According to r2SCAN+rVV10, Nb replacing one Pd atom in isolated 1L pentagonal PdSe2 has a most stable charge with Fermi level in mid gap of 0.00 e.

At the rev-vdW-DF2 level, Fe-for-Te substitution in a freestanding 2H-phase MoTe2 monolayer shows a most stable charge with Fermi level in mid gap of 0.00 e.

According to dielectric-dependent range-separated hybrid r2SCAN, Sb adsorbed on free-standing single-layer GaSe has a most stable charge with Fermi level in mid gap of 0.00 e, a highest stable charge of 1 e and a lowest stable charge of -1 e.